{"formula": "trigonal Se6 Sn2 Te1", "sg": "P-31m", "xc": "r²SCAN+D3(BJ)", "harmonic average of the effective mass of holes over crystal directions [mₑ]": 1.016, "highest Γ-point phonon frequency of the simulation cell [cm⁻¹]": 246.3}
{"formula": "hexagonal As1 Ca1 Ir1", "sg": "P-6m2", "xc": "PBEsol+SOC", "remark": "doubtful: it includes the strain energy of another functional's geometry", "formation energy per atom [eV atom⁻¹]": -0.66}
{"formula": "LiMgAuSe2", "sg": "Pccm", "xc": "DD-RSH-CAM", "calculated E_gap [eV]": 3.47}
{"formula": "trigonal Ta5 V1", "sg": "P-3m1", "xc": "HSE06 hybrid DFT", "volume [Å3/atom]": 17.3}
{"formula": "tetragonal O2 S1 Sc1 Y1", "sg": "P4mm", "xc": "DFT (PBEsol)", "volume [Å3/atom]": 16.6}
{"formula": "orthorhombic Ge1 Pt4 Si1", "sg": "Imma", "xc": "DFT (PBEsol)", "formation energy per atom [eV atom⁻¹]": -0.46}
{"formula": "orthorhombic B4 V3", "sg": "Immm", "case": "uniaxial [100] strain of -2%", "xc": "DFT (PBEsol)", "remark": "without LO-TO splitting", "maximum zone-center phonon frequency (no LO-TO splitting) [cm⁻¹]": 927}
{"formula": "trigonal Cd4 S1 Se1 Te2", "sg": "P3m1", "xc": "HSE12", "calculated E_gap [eV]": 1.26}
{"formula": "Hf3ZrTi2N6", "sg": "P-6m2", "xc": "DFT (PBEsol)", "compression modulus [GPa]": 275}
{"formula": "orthorhombic Hg1 S2 Se2 Zn3", "sg": "Pmm2", "xc": "BEEF-vdW", "Hill shear modulus [GPa]": 23.10, "Hill-averaged Young's modulus [GPa]": 60.80, "Poisson's ratio from the Hill-averaged bulk and shear moduli": 0.316, "vL (polycrystal) [km s⁻¹]": 3.999, "polycrystalline transverse sound velocity [km s⁻¹]": 2.075}
{"formula": "tetragonal Mn2 Ni1 Si1", "sg": "P4/mmm", "xc": "RPA@PBEsol", "remark": "doubtful: it includes the strain energy of another functional's geometry", "formation energy per atom [eV atom⁻¹]": -0.24}
{"formula": "NbRh", "sg": "P2/m", "xc": "HLE17", "density of electronic states g(E) within roughly 0.2 eV on either side of the Fermi level [states/eV per atom]": 0.991}